Calculated properties

cerium fluorosulfide (CeSF) (space group P4/nmm, tetragonal), (100) facet, 13.6 Å film by DFT (PBEsol) -> mean NN distance 2.568 angstrom, film thickness (nucleus to nucleus) 13.65 angstrom, shortest interatomic distance 2.294 angstrom
(110) ordered In0.5Ga0.5Sb surface (space group Pmn2_1, orthorhombic), 8.7 Å film by DFT (PBEsol) -> calculated Eg 0.54 eV; vs lab value: bulk In0.5Ga0.5Sb (alloy, F-43m): band gap 0.43 eV
MnFe2Co3 (space group Cmmm, orthorhombic) by hybrid DFT (HSE06) -> N(E) within ~0.2 eV of EF 0.326 states/eV per atom, DOS spin polarization near EF -33.75 %, largest single-site spin moment (m_max) 3.848 μB
Hf4TiZn5 (space group P4/mmm), (101) surface, 6.3 Å film by DFT (LDA) (remark: doubtful: it includes the strain energy of another functional's geometry) -> surface energy per unit area 2.60 J/m²
RhCo8S8 (space group I4/mmm, tetragonal) by TM -> N(E) within ~0.4 eV of EF 0.464 states/eV per atom
(11-20) ScInSe2 surface (space group R3m, rhombohedral), 3.8 Å film by r2SCAN+SOC -> ionization energy 5.70 eV
Cs3Ag3As2 (space group R-3m) by hybrid DFT (HSE06) -> volumetric mass density 5.317 g/cm3, mean NN distance 3.016 angstrom, unit-cell edge length a 6.520 angstrom, c lattice constant 22.20 angstrom, mean bond length at the As site for 3-fold coordination 2.546 angstrom
(110) Mn3Fe3Ni4 surface (space group P4/mmm, tetragonal), 5.2 Å film by hybrid DFT (HSE06) -> vacuum work function 4.17 eV
Ca3Au2Ga7 (space group C2/m, monoclinic), neutral H in an interstitial position, 36-atom cell, from the pure elements by DFT (r2SCAN) -> defect formation enthalpy ΔHf 0.38 eV
(10-10) CaPd2Sn surface (space group P6_3/mmc, hexagonal), 3.9 Å film by HSE12 (remark: doubtful) -> N(E) within ~0.2 eV of EF 0.383 states/eV per atom
La2Au3AgAl4 (space group C222), Sn substituting for Al (site 2 of 3), 1 in 12 by hybrid DFT (HSE06) -> N(E) within ~0.4 eV of EF 0.418 states/eV per atom
In4SiCS2 (space group I-42m, tetragonal) by hybrid DFT (HSE06) -> G_Hill 33.14 GPa, Young's modulus (Voigt–Reuss–Hill average) 85.77 GPa, mixing enthalpy with respect to P-4m2 In2CS and P-4m2 In2SiS -1.661 meV/atom, Voigt-Reuss-Hill Poisson ratio ν_VRH 0.294, longitudinal wave speed cL in a polycrystal 4.799 km s⁻¹, transverse sound velocity vt of the polycrystalline aggregate 2.593 km s⁻¹
(001) CaZnP surface (space group C2/m, monoclinic), 6.3 Å film by hybrid DFT (HSE06) -> ionization energy 3.23 eV
CuIn3P2S2 (space group P-4m2, tetragonal), Bi on the S site, 1 in 8 by hybrid DFT (HSE06) (remark: doubtful: it includes the strain energy of another functional's geometry) -> substitution energy 2.26 eV
Ba2ScTaO6 (space group P4/mmm, tetragonal) by r2SCAN+D3(BJ)-ATM -> cell volume per atom 13.9 Å³/atom
(11-20) Sc4PtCu2Al surface (space group R-3m, rhombohedral), 4.6 Å film by DFT (r2SCAN) -> surface energy per unit area 1.35 J/m²
ZrHgS2 (space group R-3m), (11-20) surface, 3.6 Å film by hybrid DFT (HSE06) -> calculated lowest direct band-gap energy E_dir 1.731 eV
Ir2Zn2B (space group P4/mbm), (100) surface, 5.7 Å film by r2SCAN+SOC (remark: doubtful: it includes the strain energy of another functional's geometry) -> surface energy per unit area 2.32 J/m²
Sb4Se3Te3 (space group Immm) by DFT (PBEsol) -> unit-cell edge length a 4.261 angstrom, unit-cell edge length b 6.050 angstrom, c lattice constant 21.62 angstrom, volumetric mass density 6.595 g/cm3, mean NN distance 2.950 angstrom, shortest interatomic distance 2.888 angstrom
(11-20) ordered Cs0.5K0.5CdSb surface (space group P-3m1, trigonal), 9.6 Å film by DFT (r2SCAN) -> ionization energy 3.81 eV
orthorhombic platinum monosilicide, Pd on the Si site, 1 in 16 by DFT (r2SCAN) -> N(E) within ~0.4 eV of EF 0.208 states/eV per atom
MgLaY (space group I4mm), (100) surface, 5.6 Å film by DFT (r2SCAN) -> mean NN distance 3.320 angstrom, film thickness (nucleus to nucleus) 4.075 angstrom, shortest interatomic distance 3.236 angstrom
In2Al3P5 (space group C2), (100) surface, 4.4 Å film by HSEsol -> calculated Eg 1.25 eV
MgNi4As2 (space group P4_2/mnm, tetragonal), neutral Ni-on-Mg antisite, 28-atom cell by DFT (PBEsol) -> N(E) within ~0.4 eV of EF 0.632 states/eV per atom
SrCa2N2 (space group P-3m1, trigonal) by PBEsol+D3 -> hole effective mass (harmonic mean over directions) 1.412 mₑ
AuCu2InS4 (space group I-42m, tetragonal) by DFT (PBEsol) (remark: doubtful: the average over energy may be far from the value at the Fermi level itself, and can even change the other way) -> N(E) within ~0.4 eV of EF 0.553 states/eV per atom
(11-20) Sc3O surface (space group P6_322, hexagonal), 5.6 Å film by DFT (r2SCAN) -> surface energy per unit area 1.55 J/m²
Ca2LaGa6 (space group P6/mmm), (10-10) surface, 19.1 Å film by WC -> vacuum work function 3.81 eV
CrNi5 (space group P-62m, hexagonal) by r2SCAN+rVV10 -> N(E) within ~0.4 eV of EF 1.197 states/eV per atom, DOS spin polarization near EF -20.80 %, largest single-site spin moment (m_max) 2.452 μB
(100) CaB2C2 surface (space group I4/mcm, tetragonal), 10.7 Å film by revTPSS -> electron affinity χ 3.77 eV
Zn2SiO4-V (space group Imma), Se substituting for Si, 1 in 4 by DFT (PBEsol) -> unit-cell edge length a 5.735 angstrom, unit-cell edge length b 12.13 angstrom, c lattice constant 8.281 angstrom, average distance from the impurity site to the 4 nearest atoms 1.906 angstrom, ΔV_atom/V_atom 3.521 %
TiAgZnIn (space group P4mm, tetragonal), Sn on the In site, 1 in 8 by hybrid DFT (HSE06) -> N(E) within ~0.4 eV of EF 0.398 states/eV per atom